First-principles data

Calculations on BaSr2O3 (space group Immm) with Hartree-Fock+SOC yield a Debye temperature from elastic constants of 383.4 K.
Calculations on Ta2CAs (space group R3m) with PBEsol yield a Debye temperature from elastic constants of 429.4 K.
Calculations on Na2YBiTe4 (space group P2/m) with PBEsol yield a Debye temperature from elastic constants of 186.4 K.
Calculations on YPtPdIn (space group F-43m) with PBEsol yield a Debye temperature from elastic constants of 212.8 K.
With LDA, we obtain for GaAl2PAs2 (space group I-4m2) a Debye temperature from elastic constants of 400.4 K and a harmonic mean of the directional hole effective masses of 0.228 m0.
Calculations on CsRbNa2Cd2O4 (space group Cm) with MACE-MPA-0 (machine-learned potential) yield a Debye temperature from elastic constants of 191.0 K.
With MACE-MPA-0 (machine-learned potential), we obtain for LiAg5In2Al4Se12 (space group I-4) a Debye temperature from elastic constants of 195.1 K.
With PBEsol, we obtain for BaSr3S4 (space group P4/mmm) a Debye temperature from elastic constants of 308.8 K.
With HSE06, we obtain for Ti2VSn (space group P4/mmm) a Debye temperature from elastic constants of 383.6 K.
With PBEsol, we obtain for MgZn5Te6 (space group P3m1) a Debye temperature from elastic constants of 213.1 K.
With PBEsol, we obtain for Pb3CaTe4 (space group Cmmm) a Debye temperature from elastic constants of 188.3 K.
Calculations on PbPtS2Se2 (space group Imm2) with PBEsol yield a Debye temperature from elastic constants of 182.1 K.
With PBEsol, we obtain for CuRh3Al4 (space group Pmmm) a Debye temperature from elastic constants of 399.9 K.
With PBEsol, we obtain for BeZn2S3 (space group R3m) a Debye temperature from elastic constants of 417.4 K.
Calculations on Zr4S7Te (space group R3m) with HSE06 yield a Debye temperature from elastic constants of 297.8 K.
With PET-OMAD-S+D3(BJ) (machine-learned potential), we obtain for ZnInGaS3Te (space group P1) a Debye temperature from elastic constants of 254.3 K.
Calculations on CsLiSe (space group P4/nmm) with PBEsol yield a Debye temperature from elastic constants of 188.5 K.
With PET-OMAD-S (machine-learned potential), we obtain for BaCaCu4Si4N2 (space group Cmmm) a Debye temperature from elastic constants of 376.7 K.
With PBEsol, we obtain for MgCdSi2P4 (space group I-4) a Debye temperature from elastic constants of 410.2 K.
Calculations on Ca4Ir2Pt2C3N (space group Fmmm) with PBEsol yield a Debye temperature from elastic constants of 322.7 K.
Calculations on Pb2AlNbO6 (space group I4/m) with Hartree-Fock yield a Debye temperature from elastic constants of 495.9 K.
Calculations on SrPtAs2 (space group P2/m) with r2SCAN yield a Debye temperature from elastic constants of 233.4 K.
Calculations on InAl2NP2 (space group Imm2) with PET-OMat-S (machine-learned potential) yield a Debye temperature from elastic constants of 460.4 K.
With PBEsol, we obtain for NaAcTe2 (space group P63/mmc) a Debye temperature from elastic constants of 128.1 K.
With GAM, we obtain for Cd2SiTe4 (space group I-42m) a Debye temperature from elastic constants of 150.2 K.
With PBEsol, we obtain for W2Mo2Ir3Pt (space group Cmm2) a Debye temperature from elastic constants of 439.6 K.
Calculations on Ca5Se4Te (space group I4/m) with PBEsol yield a Debye temperature from elastic constants of 312.8 K.
Calculations on TaTi2W3 (space group Amm2) with HSE06 yield a Debye temperature from elastic constants of 282.9 K.
With PBEsol, we obtain for BaPb2Br5Cl (space group Cm) a Debye temperature from elastic constants of 117.9 K.
Calculations on Ta2NbCN2 (space group Pm) with PBEsol yield a Debye temperature from elastic constants of 557.3 K.
With PBEsol, we obtain for InGa2BAs4 (space group Pm) a Debye temperature from elastic constants of 329.0 K.
With PET-OMAD-S (machine-learned potential), we obtain for Ga3BP4 (space group Pmm2) a Debye temperature from elastic constants of 475.1 K.